Simulation summary

Na2ZnIn2S5 (P-1) / r²SCAN+rVV10 / volume: 20.0 Å3/atom
tetragonal BeAuF4 (#140) / r²SCAN+rVV10 / density: 5.67 g/cm3 / energy relative to competing phases: 188 meV/atom / cohesive energy (E_coh): 3.97 eV per atom
Lu2MgPt3 (P63/mmc), no spin / DFT-r2SCAN / volume: 18.3 Å3/atom
double perovskite Ba2MgWO6, start: r²SCAN / G0W0@r²SCAN / lowest direct r2SCAN+G0W0 bandgap: 4.83 eV / offset of the smallest direct gap above the band gap in G0W0 starting from r2SCAN: 0.06 eV